According to ωB97M-V/SMD//B3LYP-D4 with no outer waters, [Fe(C<sub>3</sub>H<sub>4</sub>N<sub>2</sub>)<sub>3</sub>(H<sub>2</sub>O)<sub>3</sub>]3+ in water (octahedral, sextet, ligand bound by 3 ring N, protonated at ring N ×3; ligand, in any protonation state: imidazole) has a q<sub>IAO</sub>(Fe) of 1.93 e, a mean intrinsic atomic orbital charge per imidazole ligand of 0.22 e, an average H2O ligand charge (IAO) of 0.13 e, a charge of the most positive hydrogen atom in the intrinsic atomic orbital basis of 0.447 e and a spin population at the Fe center of 4.36.